Compound & Symmetry & Case & Method & Remark & Result \\
\hline
Pca2₁ Hf$_{0.5}$Zr$_{0.5}$O$_2$ with 3.12% Ca on cation sites, compensated by vacancies on 1.56% of O sites & - & (001) film at -2% biaxial strain, one quasi-random Zr16Hf15CaO63 cell & r2SCAN+rVV10 & - & effective number of nearest neighbors of O 3.4; average bond length of O 2.121 Å \\
bare RuAl(110) & - & surface Ru atom (bonded to 6 Al and 4 Ru, and to N and Ta of the adsorbate; 0.3 Å above the adsorbate-free surface's top heavy atom; one of 2 alike) beside reacted Ta(NMe2)5 (split into C8H24N4Ta (on Al and Ru), C2H5N (on Al and Ru) and H (on Ru)), coverage 1.00 per nm² & r2SCAN ΔSCF on r2SCAN+rVV10 geometries & its lab check passed, but had no case like this; its calibration, in a metal, may not carry over; other products may be lower & Fermi-referenced Ru 3d5/2 XPS binding energy calibrated to a single measured peak 279.17 eV \\
InGaZnO$_4$ in a low-density amorphous state at 5.24 g/cm³ & - & O atom (bonded to 2 Ga and 1 Zn; 2.99 Å from the defect) at an O vacancy (charge 0; the missing O was bonded to 2 In and 2 Zn; nearest metals In at 1.7 Å, Zn at 1.9 Å, In at 2.1 Å, Zn at 2.1 Å and Ga at 3.4 Å) & LAK on r2SCAN geometries & such values missed their lab check; a learned potential made the glass & ¹⁷O quadrupolar coupling constant C_Q 3.74 MHz \\
substitutional Sb on one Al site 1.1 Å below the Al-terminated Al$_3$Ti(110) surface & - & - & rev-vdW-DF2 & this method missed its lab check on pure metals & reaction energy of Sb-for-Al substitution by SbH$_3$ gas, with 3/2 H$_2$(g) and solid Al as by-products -1.52 eV; energy change on moving the impurity to this site from an equivalent site 4.0 Å below the surface -0.58 eV \\
(In, Nb) co-doped monoclinic Hf$_{0.5}$Zr$_{0.5}$O$_2$ (P21/c) with 12.5% In and 12.5% Nb on the cation sites & - & stress-free, one quasi-random Hf12Zr12In4Nb4O64 cell & LDA & not checked against measurements & orientationally averaged ε$_∞$ 5.35 \\
gaseous GaH2(OH)⁻ & - & doublet, anion of: dihydrido(hydroxo)gallium & ωB97X-D3(BJ) & - & minimum center–ligand bond length r(Ga–H) 1.616 Å; largest Ga–H separation between centre and ligand 1.631 Å; interatomic distance d(Ga-O) 1.891 Å; hydrogen–gallium–hydrogen angle 114 degrees; minimum H-Ga-O angle 107 degrees; largest hydrogen–gallium–oxygen bond angle 109 degrees \\
gas-phase reaction MoCl5 + Si(NH2)(OSiH3)3 → Mo(NHSi(OSiH3)3)Cl4 + HCl & - & second reactant: a molecular model of an amino group on oxide; surface modeled: silicon oxynitride & PW6B95-D3(BJ)//ωB97X-D3(BJ) & not checked against measurements & reaction enthalpy ΔH$_r$ (298 K) -35.1 kJ/mol \\
amorphous form of Ga$_2$O$_3$ & - & O atom (of a hydroxyl; neighbours Ga at 1.90 Å (which has 4 O), Ga at 2.15 Å (5 O); H at 0.970 Å; 0.97 Å from the defect) at interstitial H (charge +1; as a hydroxyl; nearest metals Ga at 2.4 Å, Ga at 2.6 Å, Ga at 2.6 Å, Ga at 3.1 Å and Ga at 3.4 Å) & r²SCAN & not checked against measurements; a learned potential made the glass; includes a lasting rearrangement of the glass; without the cell's charged background, about 0.2 eV higher per unit of positive charge; with the core hole its sign may differ & O 1s binding energy shift without final-state effects, relative to the O average in the defect-free film 1.19 eV; initial-state O 1s core-level shift (CLS) from the same atom's binding energy in the pristine structure 1.48 eV \\
gaseous Al(OEt)2 & - & name: diethoxoaluminium & CCSD(T)//ωB97X-D3(BJ) & not checked against measurements & vertical ionisation energy (VIE) 7.91 eV; IP_ad (cation rearranges during geometry optimization) 6.66 eV; vertical EA 1.11 eV; AEA 1.58 eV; VDE of the anion 1.96 eV \\
clean Ru(0001) & - & reaction Ru(C6H6)(chd) → C12H13Ru* + H* (by C-H scission; Ru(C6H6)(chd) = (benzene)(1,3-cyclohexadiene)ruthenium) at a full inhibitor layer of aniline (bound by aniline → C6H6N* + ½ H2; 1.9 per nm²), less one molecule per cell,, 1.57 nm² cell & optB88-vdW//r2SCAN+rVV10 & not checked against measurements & energy change of reaction from isolated reactants to adsorbed products -2.23 eV \\
InAl$_7$N$_8$ (indium aluminum nitride) & #8 & B dopant on a N site (B$_{\mathrm{N}}$), an ordered alloy, on the 2a site with 4 Al neighbours at a mean 1.94 Å, with the pure elements as reservoirs & r2SCAN with HSE06 band edges & not checked against measurements & formation energy ΔE$_f$ with the Fermi level at the center of the bandgap 6.62 eV; most stable charge state with the Fermi level at midgap 0.00 e \\
β-Si3N4(0001) with 6.0 NH2 and 6.0 NH per nm² & - & band of the wag of NH2 bonded to two Si (one mode per cell) at the reacting site before the step N-MoCl4* + NH3 → N-MoCl3(NH2)* + HCl (earlier: MoCl5 binds at N-H and loses Cl as HCl; one surface proton had also moved), 1.5 nm² cell & GGA-PBEsol & such values missed their lab check in r2SCAN+rVV10 & harmonic frequency 1244 cm-1 \\